Simulation summary

| crystal | space group | case | functional | remark | result |
|---|---|---|---|---|---|
| KLiCrO4(100) slab | I-4 | slab thickness = 8.3 Å | r2SCAN+rVV10 | - | VBM depth below vacuum 7.07 eV |
| IrCu2Al4 | Cmmm | neutral Ir vacancy (V_Ir), 28 atoms per supercell | DFT-r2SCAN | - | N(E) within ~0.4 eV of EF 0.223 states/eV per atom |
| NbVB | I4/mmm | neutral N interstitial, 30-atom cell, from the pure elements | vdW-DF3-opt1 | doubtful: it includes the strain energy of another functional's geometry | formation enthalpy 0.28 eV |
| Chevrel-phase YMo6Se8 | - | Br-on-Se substitution (Br_Se) (next to 3 Mo and 1 Y), site fraction 1/16 | HISS | - | N(E) within ~0.4 eV of EF 0.233 states/eV per atom |
| MgPd9Cu2 | P4/mmm | neutral Cu vacancy (V_Cu), 48 atoms per supercell | DFT-r2SCAN | - | N(E) within ~0.4 eV of EF 0.863 states/eV per atom |
| Ge2As2Te5 | P-3m1 | Sb-on-Ge substitution (Sb_Ge), site fraction 1/8 | r2SCAN+rVV10 | - | substitution energy E_sub 0.41 eV |
| Sn2SiSe3S | Cm | - | RPA@r2SCAN | - | ΔHf -0.45 eV atom⁻¹ |
| V5MnFe4(101) slab | P4/mmm | slab thickness = 11.1 Å | DFT-r2SCAN | doubtful: this method may have relaxed the cell to another structure than the given one | surface energy 2.72 J/m2 |
| CuInCl4 | I-4 | Al-on-In substitution (Al_In), Al doping level: 20% | DFT-r2SCAN | doubtful: two programs disagree under PBEsol | lattice parameter along the a axis 5.440 Å; change in cell volume per atom -1.278 % |
| Nb4Se3S5 | Cm | - | r2SCAN-L | - | N(E) within ~0.4 eV of EF 0.547 states/eV per atom |
| TiFe3C | Pm-3m | - | DFT-HSE06 | - | N(E) within ~0.4 eV of EF 0.223 states/eV per atom |
| Sr2SbSnP(010) slab | P2_1/m | slab thickness = 17.6 Å | DFT-r2SCAN | - | surface energy 0.63 J/m2 |